Calculated properties

rev-vdW-DF2 predicts that an ordered monolayer of the alcohol C10H5F17O (R-OH → RO* + H*, R = 1H,1H,2H,2H-perfluorodecyl, H* on a surface anion) on bare (101)-oriented anatase TiO$_2$ substrate (surface density 2.58 molecules per nm², 1 in each cell) (remark: not checked against measurements; protons moved, so the layer isn't quite the equation's product) has an energy change per molecule on reaction of the gas with the uncoated surface (negative if energy is released) of -1.66 eV and a reaction energy per unit area relative to the uncoated surface and gas-phase molecules (negative = favorable) of -4.3 eV/nm².
rev-vdW-DF2 predicts that an ordered monolayer of the sulfonic acid C12H26O3S (R-SO3H → RSO3* + ½ H2, R = dodecyl) on bare Ir(111) (3.93 molecules per nm², 1 per cell) (remark: not checked against measurements; a thicker slab probably binds a little more strongly) has an energy change per molecule on reaction of the gas with the uncoated surface (negative if energy is released) of -1.90 eV and a reaction energy per unit area relative to the uncoated surface and gas-phase molecules (negative = favorable) of -7.5 eV/nm².
optB88-vdW on rev-vdW-DF2 geometries gives an ordered monolayer of the thiol C6H6S (R-SH → RS* + H*, R = phenyl, H* on a surface anion) on clean rutile SnO$_2$(110) (surface density 4.66 molecules per nm², 2 in each cell) (remark: not checked against measurements; sensitive to the slab's thickness) an energy change per molecule on reaction of the gas with the uncoated surface (negative if energy is released) of -1.71 eV.